At the binary-encounter-Bethe (BEB) theory on G0W0 levels//ωB97X-D3(BJ) level, gaseous SiH3(NH2) (name: aminosilane) (remark: not checked against measurements) shows a total ionization cross section at an incident electron energy of 100 eV of 6.90 Å², a total ionization cross section at an incident electron energy of 200 eV of 5.30 Å², a total ionization cross section at an incident electron energy of 500 eV of 3.03 Å² and a total ionization cross section at an incident electron energy of 1000 eV of 1.82 Å². According to r²SCAN, a defect pair of germanium incorporated on the lanthanum sublattice and an oxygen interstitial in hexagonal lanthanum sesquioxide in P3̄m1, No. 164 (charge -1, C1 but nearly Cs symmetry, local vibrational mode: the 5th highest of 5, mostly of atoms other than the defect's O) (remark: the structure may be metastable in r2SCAN; the structure changed as it relaxed; may lie within the host's longitudinal optical band) has a mode kinetic energy fraction on O at 2.48 Å from the defect's O of 0.48, a fraction of the mode's kinetic energy on a nearby O atom (larger contribution of 2 such atoms) of 0.08, a modal KE fraction (nearby O, lower value of 2) of 0.07 and a mode kinetic energy fraction on the defect O of 0.03. According to optB88-vdW//rev-vdW-DF2, the reaction TiF4* + Al* → TiF3* + AlF* on Al-terminated γ-TiAl(110) precovered with 17.5 Al per nm² (1.37 nm² cell) (remark: the same calculation in rev-vdW-DF2 missed its lab check on clean surfaces' barriers; the barrier may be too low, as DFT didn't follow the whole path) has an activation energy relative to the separately adsorbed reactants of 0.89 eV. According to RPBE//rev-vdW-DF2, the reaction Ni(CH2CHCH2)(Cp)* → Ni(CH2CHCH)(Cp)* + H* on Ni-terminated δ-Ni2Si(100) (axes b < a < c) precovered with 2.9 N(CH3)2 per nm² (1.05 nm² cell) (remark: the surface itself rearranges; the layer rearranges into a higher form than its reference, and a lower one may exist; it binds differently on the clean surface) has a ΔΔE_TS (covered − clean, each vs. gas phase) of 2.99 eV. At the r2SCAN with half a core hole level, an O atom (of a hydroxyl; neighbours Ga at 1.99 Å (which has 5 O), In at 2.25 Å (6 O), In at 2.28 Å (6 O); H at 1.008 Å; 1.01 Å from the defect) at interstitial H (charge +1; as a hydroxyl; nearest metals In at 2.6 Å, In at 2.6 Å, Ga at 2.6 Å, Ga at 2.7 Å and In at 3.0 Å) in amorphous 3:2:1 indium-gallium-zinc oxide (1 eV broadening, energy scale calibrated to ZnO's measured peak) (remark: not checked against measurements; a learned potential made the glass) shows a cross section at the 1st of 2 maxima in the O K-edge NEXAFS spectrum of 0.80 Mb and a cross section at the 2nd of 2 maxima in the O K-edge NEXAFS of 1.61 Mb. According to r2SCAN + Landauer transport, Si at the Σ7 (111) twist grain boundary of fcc Cu (substituting for Cu, 2.58 solute atoms per nm²) (remark: this method missed its lab check on pure metals' clean boundaries; the solute changed the boundary's structure; may not be converged) has an additional specific resistance due to the solute of 0.066 fΩ m², an AR of 0.170 fΩ m², a R̄ of 15.9 % and a Landauer conductance per unit cross-sectional area of 0.9372 ×10¹⁵ S/m². At the r2SCAN ΔSCF on r2SCAN+rVV10 geometries level, a Cl atom (bonded to Ta; Cl-Ta 2.27 Å) of intact adsorbed TaCl5 on pristine (010) facet of Pnma NiSi (smallest lattice constant b) (coverage 0.89 per nm²) (remark: not checked against measurements; the thin slab distorts; the surface is metastable, as it has a lower form; at best metastable, as a reacted form is lower) shows a ΔE_B(Cl 2p3/2) + Φ(adsorbate-free surface), relative to the average over 5 Cl bonded to Ta in gaseous TaCl₅ of -2.30 eV, an initial-state part of the Cl 2p3/2 shift (relative to Cl bonded to Ta in gaseous TaCl5, a mean over 5 such atoms, after adding the adsorbate-free surface's work function) of -0.03 eV and a final-state (screening) part of the Cl 2p3/2 shift (relative to Cl bonded to Ta in gaseous TaCl5, a mean over 5 such atoms, after adding the adsorbate-free surface's work function) of -2.27 eV. At the r²SCAN level, an In atom (bonded to 6 O; 3.95 Å from the defect) at an O vacancy with one H 2.1 Å away (charge -1; as H on metal; the missing O was bonded to 2 In and 1 Ga; the metals nearest to the vacant site are Ga at 1.5 Å, In at 1.7 Å, In at 2.3 Å, Ga at 3.8 Å and In at 3.9 Å) in amorphous 2:1:1 indium-gallium-zinc oxide (remark: such values missed their lab check, which had only other elements; a learned potential made the glass; metals trap two of the electrons, and in HSE06 such forms are almost never as stable as charge +1) shows a C_Q(¹¹⁵In) of 108 MHz and an asymmetry parameter η of the electric field gradient tensor of 0.31. According to RPBE at r2SCAN's lattice, a defect pair of oxygen incorporated on the phosphorus sublattice and oxygen incorporated on the phosphorus sublattice in gallium monophosphide (GaP) (charge +2, C2v symmetry, local vibrational mode: the 3rd highest of 6 found about its light atoms, shared by the defect's O and O) (remark: may lie within the host's longitudinal optical band) has a harmonic wavenumber for a supercell of 64 lattice sites with single-k-point sampling of 392 cm^-1. According to harmonic transition-state theory on rev-vdW-DF2, AlH(CH₃)₂* → AlH(CH₃)* + CH₃* on Cp-precovered (2.4 nm⁻²) Al/Ni-terminated NiAl(110) (1.64 nm² cell) (remark: this method missed its lab check on clean surfaces' barriers; the search may have missed a lower arrangement of the layer; any barrier to entering the layer is left out) has a log10 of the unblocked reaction probability per gas-surface encounter at 300 °C (no blocking by the layer) of 0.0. At the r²SCAN level, Re on C's site in 4H-SiC in P63mc (4H polytype, quasi-cubic (k) C site, charge +3, Re relaxed off the site) shows an on-site spring constant k_min of rhenium in the most compliant direction of 18.2 eV/Å², an intermediate principal value of the onsite force-constant tensor Φ_ii of the rhenium atom of 29.3 eV/Å² and a maximum principal value of the onsite force-constant tensor Φ_ii of the rhenium atom of 32.7 eV/Å². At the r2SCAN on HSE06 geometries level, rhodium incorporated on the tin sublattice in rutile tin(IV) oxide (charge +1, spin 1, about D2h symmetry, nucleus: Sn with 6 O at 2.05 to 2.10 Å, 3.2 Å from the atom with the most spin, mean of 2 alike) shows a ∫(ρ↑ − ρ↓) dV over the atom's Voronoi cell of -0.003 electrons. At the G0W0@ωB97X-D3(BJ)//ωB97X-D3(BJ) level, gaseous AlH(NCO) (name: hydrido(isocyanato)aluminium) (remark: not checked against measurements) shows a negative of the energy of occupied level 1 relative to vacuum, counted from the highest, degenerate levels grouped of 8.5 eV, a negative of the energy of occupied level 2 relative to vacuum, counted from the highest, degenerate levels grouped of 11.4 eV, a negative of the energy of occupied level 3 relative to vacuum, counted from the highest, degenerate levels grouped of 11.7 eV, a negative of the energy of occupied level 4 relative to vacuum, counted from the highest, degenerate levels grouped of 12.6 eV, a negative of the energy of occupied level 5 relative to vacuum, counted from the highest, degenerate levels grouped of 13.3 eV and a negative of the energy of occupied level 6 relative to vacuum, counted from the highest, degenerate levels grouped of 15.9 eV. According to r²SCAN, Ge on Si's site at the Frank partial of vacancy type in Si in Fd-3m (Burgers vector 1/3⟨111⟩, line along ⟨110⟩, fault plane (111), core structure: 5/7 ring, with every atom fourfold, one defect per 15.4 Å of line) (remark: this method missed its lab check) has a defect–dislocation binding energy for q = 0, positive for attraction of 0.13 eV. According to r²SCAN, Re on Ru's site in amorphous Ru46W28N26 (mean over sites) (remark: a learned potential made the glass) has a Q_B(Re) of 0.44 e, a V_B(Re) of 14.6 Å^3, a magnetic moment of Re of 0 μB and a minimum interatomic distance to Re of 2.00 Å. At the HSE06 level, indium incorporated on the zirconium sublattice in m-zirconium(IV) oxide (charge 0, spin 1/2, about C1 symmetry, nucleus: O with 2 Zr at 2.04 to 2.11 Å and 1 In at 2.10 Å, 2.72 Å from the atom with the most spin) (remark: a lower, rearranged state exists) shows a site-projected net spin of p character (PAW sphere) of 0.027 electrons. At the r2SCAN ΔSCF on r2SCAN+rVV10 geometries level, a surface Hf atom (bonded to 6 O, and to N of the adsorbate; 1.0 Å below the adsorbate-free surface's top heavy atom) beside reacted HfCp(NMe2)3 (turned into C11H24HfN3 (with H from the slab, on Hf and O)) on hydroxyl-covered monoclinic HfO₂(001) with a bridging OH density of 7.6 × 10¹⁴ cm⁻² (coverage 0.95 per nm²) (remark: its lab check passed, but had no case like this; other products may be lower; less sure for a transition metal in a compound) shows a Hf 4f7/2 core-level shift with respect to the substrate line of 0.20 eV, a Hf 4f7/2 CLS in the initial-state approximation, relative to the substrate peak of 0.20 eV and a final-state contribution to the Hf 4f7/2 core-level shift relative to the substrate peak of 0.00 eV. At the RPBE on r2SCAN geometries level, Nb migration by the vacancy mechanism in RuTi in Pm-3m (on Ti's site, paired with a vacancy of Ti) (remark: not checked against measurements) shows a solute–vacancy binding enthalpy at 0 K (positive when the pair is bound) of 0.17 eV. At the level of a mean-field microkinetic model on r2SCAN+rVV10//rev-vdW-DF2 (worse than guessing on published processes), thermal (plasma-free) ALD of W on W(110), W(CO)₆ + N₂O chemistry (doses: 10 Pa for 2 s then 100 Pa for 10 s, with 5 s purges) (remark: this model missed its lab check; the model has no sink for the precursor's carbon, so any that stays limits growth; saturation is unsure, as dense layers rebuild the surface; no growth of W, with solid WO3 favoured; that may be false, as this functional puts deposition too far uphill) shows a net number of W atoms deposited per unit area per cycle at 100 °C of 0.00 atoms/nm². According to r²SCAN, an extra W atom in fluorosilicate glass (SiOF) with 7% F (charge +2, mean over cells' lowest sites) (remark: this method missed its lab check; the glass is a bond-switching model) has a minimum interatomic distance to W of 2.16 Å. According to r2SCAN+rVV10, interstitial Cl in rhombohedral Bi2Se3 in R-3m (remark: the guest may have taken a host atom's site) has a shortest Cl–Bi bond length, q = -1 of 2.51 Å. According to r²SCAN, an O atom (bonded to 3 In and 1 Zn; 2.99 Å from the defect) at interstitial H (charge -1; as H on metal; nearest metals Zn at 1.7 Å, In at 2.1 Å, In at 3.0 Å, Zn at 3.3 Å and In at 3.9 Å) in a-In-Zn-O (cation ratio In:Zn = 2:1) (remark: such values missed their lab check; a learned potential made the glass; usually not the lowest form at this charge) has a NQCC C_Q for ¹⁷O of 3.23 MHz and an asymmetry parameter η of the electric field gradient tensor of 0.32. According to ωB97M-V//ωB97X-D3(BJ), the gas-phase dissociation SnH3(hmds)⁻ → SnH3 + hmds⁻ (hmds: bis(trimethylsilyl)amido) (remark: not checked against measurements) has a dissociation energy at 0 K of 0.92 eV. According to r²SCAN, an O atom (bonded to 3 In and 1 Zn; 2.92 Å from the defect) at an O vacancy (charge 0; the missing O was bonded to 2 In and 1 Zn; nearest metals In at 1.7 Å, In at 1.9 Å, Zn at 2.0 Å, Zn at 2.9 Å and Ga at 3.6 Å) in amorphous In-Ga-Zn oxide (In:Ga:Zn = 2:1:2) (remark: such values missed their lab check; a learned potential made the glass) has a NQCC C_Q for ¹⁷O of -1.30 MHz and an asymmetry parameter η of the electric field gradient tensor of 0.68.